DFT results

With PBEsol on rescaled r2SCAN geometries, we obtain for H bound to the Mo vacancy in MoP (molybdenum monophosphide) (P-6m2) (remark: not checked against measurements) a log₁₀ cv for 50% H trapping at 100 °C (cv in vacancies per host atom) of -7.8, a log₁₀ cv for 50% H trapping at 400 °C (cv in vacancies per host atom) of -4.6 and a log₁₀ cv for 50% H trapping at 800 °C (cv in vacancies per host atom) of -3.2. Calculations on GaN (wurtzite), Nd content 8.33% of cation sites (cell and ions relaxed to zero stress, single Ga44Nd4N48 SQS cell) with DFT-HSE06 (remark: not checked against measurements) yield a stiffened longitudinal acoustic velocity along c of 7.43 km/s. With RPBE on r2SCAN+rVV10 geometries, we obtain for one lead atom on an unsupported, defect-free monolayer of 1T-HfS2 (remark: the same calculation in r2SCAN+rVV10 missed its lab check) an E_bind at the most favourable binding site, free-atom reference, positive when bound of 1.51 eV. With transition-state theory on rev-vdW-DF2//r2SCAN+rVV10, we obtain for the reaction [C2H5S]* + Hf(NMe2)4 → NMe2* + [C2H5S]Hf(NMe2)3 (Hf(NMe2)4 = tetrakis(dimethylamido)hafnium) at a full inhibitor layer of ethanethiol (bound by EtSH → C2H5S* + ½ H2; 6.3 per nm²), less one molecule per cell, on bare Ru(0001) (1.57 nm² cell, gas at 10 Pa) (remark: not checked against measurements; from a constrained structure, not a true saddle; with estimated vibrations) a log10 of the rate constant from the adsorbed state in s⁻¹ at 250 °C of -25.0.